Simulation summary

With r2SCAN+rVV10, we obtain for Tl3BiF6 [R3] a magnetic moment of 0.00 Bohr magnetons per atom.
With HSE06 hybrid DFT, we obtain for B2 Cs1 O6 Sb1 [No. 148] a magnetic moment of 0.00 Bohr magnetons per atom.
Calculations on Bi1 F1 S1 [No. 31] with vdW-DF-cx yield a magnetic moment of 0.00 Bohr magnetons per atom.
Calculations on antiperovskite Sr₃PbO with r2SCAN+rVV10 yield a magnetic moment of 0.00 Bohr magnetons per atom.
With r2SCAN meta-GGA, we obtain for Al1 Mg1 Pd1 [No. 189] a magnetic moment of 0.00 Bohr magnetons per atom.
Calculations on GaAlI2Br2 [Fmm2] with r2SCAN+D4 yield a magnetic moment of 0.00 Bohr magnetons per atom.
Calculations on Na1 P1 Pd1 S4 [No. 140] with r2SCAN meta-GGA yield a magnetic moment of 0.00 Bohr magnetons per atom.
With HSE06 hybrid DFT, we obtain for orthorhombic Cu₃AsS₄ a magnetic moment of 0.00 Bohr magnetons per atom.
Calculations on Au1 Cs1 [No. 221] with r2SCAN+rVV10 yield a magnetic moment of 0.00 Bohr magnetons per atom.
With DFT (PBEsol), we obtain for Ba2 Sr2 Tl1 [No. 139] a magnetic moment of 0.00 Bohr magnetons per atom.
With r2SCAN meta-GGA, we obtain for Pb5 Sn1 Y2 [No. 123] a magnetic moment of 0.00 Bohr magnetons per atom.
Calculations on Os1 P2 Rh1 Sr1 [No. 154] with r2SCAN meta-GGA yield a magnetic moment of 0.00 Bohr magnetons per atom.